{"compound": "Ta₁₂MoO₃₃ (tantalum molybdenum oxide)", "space_group": "C2", "system": "neutral vacant Mo site (VMo), Mo-rich", "method": "r2SCAN", "defect formation energy [eV]": 12.0}
{"compound": "Cd₃BeS₄ (cadmium beryllium sulfide)", "space_group": "I-42m", "system": "(102) surface, S-terminated, with Cd₃BeS₂ beneath", "method": "r2SCAN", "mean in-plane tensile surface stress [N/m]": 0.1}
{"compound": "GeTeSe", "space_group": "P1", "method": "r2SCAN+rVV10", "monolayer thickness excluding van der Waals radii [Å]": 4.81, "bulk interlayer spacing [Å]": 7.45, "closest atomic contact between neighboring layers [Å]": 3.76}
{"compound": "CaIr₂P₂ (calcium iridium phosphide)", "space_group": "P3₂21", "system": "(10-11) surface, P-terminated, with Ir beneath, from the bulk band edges", "method": "r2SCAN", "ionization potential (IP) [eV]": 4.7}
{"compound": "CaAl12O19", "space_group": "P63/mmc", "system": "neutral Ca vacancy, Ca-rich", "method": "r2SCAN", "unrelaxed defect formation energy [eV]": 10.90}
{"compound": "diamond cubic Si", "space_group": "Fd-3m", "system": "substitutional N next to substitutional In (NSi–InSi)", "method": "HSE06", "E_b (In_Si′ + N_Si• -> (In_Si–N_Si)×, positive means attraction) [eV]": 1.75}
{"compound": "Ba₃P₂Se₈", "space_group": "P2₁/c", "system": "substitutional F impurity at the Se site (FSe), site 4e at 0.12 0.55 0.15", "method": "DD-RSH-CAM", "(1+/1−) thermodynamic transition level above the valence band edge [eV]": 1.68, "(1+/1−) thermodynamic transition level below the conduction band edge [eV]": 0.77}
{"compound": "novgorodovaite (Ca₂(C₂O₄)Cl₂·2H₂O)", "system": "substitutional F impurity at the O site (FO), site 4h at 0 0.19 0.5", "method": "r2SCAN with HSE06 band edges", "(1+/1−) thermodynamic transition level above the valence band edge [eV]": 3.14, "(1+/1−) thermodynamic transition level below the conduction band edge [eV]": 2.12}
{"compound": "Bi₁₄Mo₅O₃₆ (bismuth molybdenum oxide)", "space_group": "C2", "system": "Bi-on-Mo antisite defect (BiMo), site 4c at 0.16 0.52 0.9, in the growth that favours it most", "method": "r2SCAN with HSE06 band edges", "energy of formation for net charge -1 with the electron chemical potential at the VBM [eV]": 3.40}
{"compound": "(001)-oriented orthorhombic LiO₂ surface", "system": "terminated by a half layer of LiO₂, with LiO₂ beneath, from the bulk band edges", "method": "HSE06", "EA [eV]": 3.7}
{"compound": "rock-salt MgO", "system": "substitutional Sc impurity at the Mg site next to a substitutional Sc impurity at the Mg site (ScMg–ScMg)", "method": "r2SCAN", "(2+/1+) thermodynamic transition level above the valence band edge [eV]": 4.22, "(1+/0) thermodynamic transition level above the valence band edge [eV]": 5.15}
{"compound": "Sr2MgGe2O7", "space_group": "P-421m", "system": "Al on Mg's site, in the growth that favours it most", "method": "r2SCAN with HSE06 band edges", "energy of defect formation with the Fermi level at the gap centre [eV]": -1.25}
{"compound": "YNb₃S₆ (yttrium niobium sulfide)", "space_group": "P6₃/mcm", "system": "(0001) surface, terminated by a half layer of Y, with 3 S beneath, from the bulk band edges", "method": "HSE06", "EA [eV]": 1.5}
{"compound": "Al₀.₈₆₇Ru₀.₁₃₃P", "space_group": "F-43m", "system": "chemically disordered alloy", "method": "r2SCAN", "mean atomic volume [Å3/atom]": 20}
{"compound": "O3-NaTiS2", "space_group": "R-3m", "system": "(0001) surface, ending in half a plane of Na over S", "method": "r2SCAN", "mean in-plane tensile surface stress [N/m]": 0.1}
{"compound": "AgMgGaSe₃ (silver magnesium gallium selenide)", "space_group": "Cm", "system": "H interstitial (Hᵢ), in the growth that favours it most", "method": "r2SCAN+rVV10 with HSE06 band edges", "energy of defect formation with the Fermi level at the gap centre [eV]": 1.45}
{"compound": "Bi₆VO₁₂ (bismuth vanadium oxide)", "space_group": "R-3", "system": "(21-34) surface, terminated by 4 O, with O beneath", "method": "r2SCAN", "E_vac − E_F [eV]": 5.2}
{"compound": "Nd₃ReO₇ (neodymium rhenium oxide)", "space_group": "Cmcm", "system": "(101) surface, terminated by a half layer of O, with O and O beneath", "method": "r2SCAN", "outward relaxation of surface O atoms relative to the slab center [Å]": -0.26}
{"compound": "CuAu-I ordered In₀.₅Ga₀.₅As", "space_group": "P-4m2", "system": "vacant As site next to a substitutional Te impurity at the As site (VAs–TeAs), an ordered alloy", "method": "r2SCAN", "metastable (1+/0) thermodynamic transition level above the valence band edge [eV]": 0.33}
{"compound": "InGaS₃ (indium gallium sulfide)", "space_group": "Cmc2₁", "system": "Ga self-interstitial (Gaᵢ), in the growth that favours it most", "method": "r2SCAN+rVV10 with HSE06 band edges", "remark": "further charges may be stable", "energy of defect formation with the Fermi level at the gap centre [eV]": 0.75}
{"compound": "Ba₄Zr₃O₁₀ (barium zirconium oxide)", "space_group": "I4/mmm", "system": "substitutional Nb impurity at the Zr site (NbZr), site 2a at 0 0 0", "method": "r2SCAN with HSE06 band edges", "remark": "further charges may be stable", "unpaired-electron count n_unp at a net charge of +1": 0.00, "unpaired-electron count n_unp at a net charge of 0": 1}
{"compound": "monoclinic HfO₂", "space_group": "P2₁/c", "system": "substitutional In impurity at the Hf site next to a substitutional C impurity at the O site (InHf–CO)", "method": "r2SCAN", "E_b (C_O•••• + In_Hf′ -> (C_O–In_Hf)•••, positive means attraction) [eV]": 1.25, "E_b (C_O• + In_Hf′ -> (C_O–In_Hf)×, positive means attraction) [eV]": 0.66, "E_b (C_O′′ + In_Hf′ -> (C_O–In_Hf)′′′, positive means attraction) [eV]": -0.23}
{"compound": "W₂Mn₂LaSr₃O₁₂", "space_group": "P1", "system": "O vacancy migration, ion charge: -2, path: the easiest that leads in all three directions", "method": "r2SCAN+U on a learned potential's paths", "energy barrier for 3D migration [eV]": 1.31}
{"compound": "KGaBr₄ (potassium gallium bromide)", "space_group": "R3c", "system": "(11-20) surface, terminated by 2 Br, with Br beneath", "method": "r2SCAN+rVV10", "surface energy σ [J m-2]": 0.1}